Calculated properties

the gas-phase oxidative-addition pathway from Co(CH<sub>2</sub>CHCH<sub>2</sub>)(CO)<sub>2</sub> + HI to CoH(CH<sub>2</sub>CHCH<sub>2</sub>)I(CO)<sub>2</sub> was studied in transition-state theory with Eckart tunneling on CCSD(T)//ωB97X-D3(BJ) (remark: the same calculation in ωB97M-V missed its lab check on rates; a large T1 diagnostic; overstated, as the saddle lies below the reactants; may be far slower at low pressure; its basis overbinds saddles with such heavy atoms, so the barrier is probably too low), where its log10 rate constant (cm3 molecule-1 s-1, 100 °C, high-P limit) equals -9.9, its log10 rate constant (cm3 molecule-1 s-1, 200 °C, high-P limit) equals -10.6, its log10 rate constant (cm3 molecule-1 s-1, 300 °C, high-P limit) equals -11.1 and its log10 rate constant (cm3 molecule-1 s-1, 400 °C, high-P limit) equals -11.5. Sr on Y's site in YAl3N4 (Cm) (an ordered alloy) was studied in r²SCAN, where its unpaired electron count at charge +1 equals 0.0, its unpaired electron count at charge 0 equals 1 and its unpaired electron count at charge -1 equals 0.0. Within harmonic transition-state theory on rev-vdW-DF2, the reaction Co(Me-amd)2* → Co(CH3NC(CH2)NCH3)(Me-amd)* + H* on Si-terminated CoSi2(111) precovered with 5.4 CH3 per nm² (1.49 nm² cell, Me-amd: N,N'-dimethylacetamidinate) (remark: this method missed its lab check on clean surfaces' barriers; the surface itself rearranges; may be too fast, as any rise to the separated fragments isn't counted) is found to have a log10 of the unblocked reaction probability per gas-surface encounter at 300 °C (no blocking by the layer) of -0.6. Within RPBE, Co substituting for Si at the (131) twin boundary in C54 TiSi2 (1.37 solute atoms per nm², with a the shortest axis and c the longest) (remark: not checked against measurements) is found to have a segregation energy at the most favorable site relative to the corresponding bulk TiSi<sub>2</sub> site, negative if segregating of -1.29 eV. the aqueous cleavage of the Si-F bond of Si(OH)3-F by water (no further explicit waters, etchant at 1 mol/L, associative path) was studied in r2SCAN-D4/SMD//B3LYP-D4 (remark: this method missed its lab check), where its ΔG‡ at 25 °C (maximum rise in G from the reactants or any prior minimum) equals 126.0 kJ mol⁻¹ and its log10 of the pseudo-first-order Eyring rate constant per bond in s⁻¹ at 25 °C in pure water equals -9.3. C on O's site with added H near the interface of amorphous Al2O3 on amorphous InGaZnO4 (1.2 Å into the amorphous InGaZnO4 from interface 1) was studied in HSE (remark: one site in one model; includes a wider rearrangement of the stack; the passivant doesn't stay bonded at the defect; its depth differs with its charge; not checked against measurements), where its hydrogen binding energy with respect to interstitial H 4.7 Å into amorphous InGaZnO<sub>4</sub> (positive = bound), Fermi level at the conduction-band minimum of amorphous InGaZnO<sub>4</sub> equals 0.01 eV. the surface reaction SiH<sub>3</sub>Cl_ad → SiH<sub>2</sub>Cl_ad + H_ad on Si-terminated WSi<sub>2</sub>(112) (tetragonal phase) in the presence of 18.5 coadsorbed W per nm² (slab cell with a surface area of 1.24 nm²) was studied in harmonic transition-state theory on RPBE//rev-vdW-DF2 (remark: an adsorbed state may be short-lived; the surface itself rearranges; the layer rearranges into a higher form than its reference, and a lower one may exist; the layer is metastable; only an estimate, as no saddle converged; may be too fast, as any rise to the separated fragments isn't counted; a reactant or product has no intact minimum), where its 300 °C reverse rate constant per site at unit coverages, log10(k/s⁻¹) equals 1.8. Within r2SCAN+rVV10//rev-vdW-DF2, HI decomposition (HI* → H* + I*) over F-modified Rh(111) with 11.9 F adatoms per nm² (slab cell with a surface area of 1.01 nm²) (remark: not checked against measurements; an adsorbed state may be short-lived; the slab's lower magnetic state isn't used) is found to have a ΔE of reaction with adsorbates at infinite separation of -0.37 eV. Within BEEF-vdW on rev-vdW-DF2 geometries, an ordered monolayer of the phosphonic acid C6H6F9O3P (R-PO(OH)2 → RPO3H* + ½ H2, R = 1H,1H,2H,2H-perfluorohexyl) on bare Ir(111) surface (2-molecule cell, 3.14 molecules/nm²) (remark: not checked against measurements; a thicker slab probably binds a little more strongly) is found to have a monolayer formation energy per molecule from the uncoated substrate and the vapor (negative values favorable) of -1.22 eV. The reaction Si-O + H2S → Si-SH + H-O of one molecule with one Si-O bond in porous low-k organosilicate glass (SiCOH) with two methyl groups per three Si atoms (simulated as Si<sub>27</sub>C<sub>18</sub>O<sub>45</sub>H<sub>54</sub>) (at one 1.63 Å bond selected for a low product energy, attacked Si coordinated by 3 O and 1 C, leaving O by 2 Si, Si–O–Si angle 151°) was studied in PBE0-D3(BJ) on r2SCAN+rVV10 geometries (remark: the glass is a bond-switching model), where its theoretical HOMO–LUMO gap at Γ of the initial molecule-free cell equals 7.77 eV, its theoretical zone-centre energy gap of the cell before the neighbouring molecule reacts equals 6.29 eV, its theoretical electronic gap of the cell at k = 0 in the transition state (TS) equals 5.93 eV and its theoretical cell bandgap at the Γ point after the reaction equals 6.90 eV. An O atom (bonded to 3 Al at 1.73 to 1.82 Å; 2.8 Å from the defect's centre; 3.3 Å into the amorphous Al2O3 from the electrode's outer plane) at N on O's site (1.2 Å outside the electrode's outer plane) in a stack of amorphous Al2O3 between W(110) electrodes with 6.2 more O per nm² was studied in r2SCAN ΔSCF (remark: atoms' shifts narrowly missed their lab check; one small model of the interface; the stack has a lower, rebuilt form; the oxide's binding energies are probably too high), where its O 1s XPS peak position in binding energy (E<sub>F</sub> = 0, calibrated to one measured peak) equals 531.84 eV. Within ωB97M-V/SMD//B3LYP-D4, aqueous hydrolysis of the Si–O bond in the Ga silicate model cluster SiF<sub>3</sub>-OGa(OH)<sub>2</sub>(H<sub>2</sub>O) with the assistance of H<sub>3</sub>PO<sub>4</sub> (3 added explicit waters, c(etchant) = 1 mol/L, along the associative path) (remark: this method missed its lab check; the change with temperature is unreliable; the vibrations don't confirm a saddle; the metal has fewer neighbors than in many solids, so may react far more easily than its film; the metal may hold too few waters; forms with a further bridge, which can be much lower, were left out) is found to have a maximum Gibbs energy rise from the reactants or any on- or off-path minimum to a later transition state at 80 °C of 31.8 kJ mol⁻¹, a log10 of the per-bond transition state theory rate in s⁻¹ at 80 °C in 1 M etchant of 8.2, a maximum Gibbs energy rise from the reactants or any on- or off-path minimum to a later transition state at 160 °C of 43.3 kJ mol⁻¹ and a log10 of the per-bond transition state theory rate in s⁻¹ at 160 °C in 1 M etchant of 7.7.